* NbF$_5$ + AlH$_3$ → NbHF$_4$ + AlH$_2$F (gas-phase ligand exchange): ωB97X-D3(BJ) Nb-F distance (reacting bond in the first reactant) 1.87 Å, Nb-F Mayer bond order (reacting bond in the first reactant) 0.93, Hirshfeld charge on the Nb in the first reactant 1.16 e, Al-H distance (reacting bond in the second reactant) 1.59 Å, Al-H Mayer bond order (reacting bond in the second reactant) 0.95, Hirshfeld charge on the Al in the second reactant 0.49 e
* product complex of the vapor-phase ligand redistribution NbF$_5$ + Al(C$_2$H$_5$)$_3$ → Nb(C$_2$H$_5$)F$_4$ + Al(C$_2$H$_5$)$_2$F, spin singlet: ωB97X-D3(BJ) Nb-F distance (bond that the reaction breaks) 2.14 Å, Nb-F Mayer bond order (bond that the reaction breaks) 0.36, Al-C distance (bond that the reaction breaks) 4.36 Å, Al-C Mayer bond order (bond that the reaction breaks) 0.00, Nb-C distance (bond that the reaction forms) 2.11 Å, Nb-C Mayer bond order (bond that the reaction forms) 1.14
* abstraction saddle point of the gas-phase reaction NbF$_5$ + SiCl$_3$ → NbF$_4$ + SiCl$_3$F, doublet PES: ωB97X-D3(BJ) Nb-F distance (breaking bond) 1.96 Å, Nb-F Mayer bond order (breaking bond) 0.68, Si-F distance (forming bond) 2.41 Å, Si-F Mayer bond order (forming bond) 0.17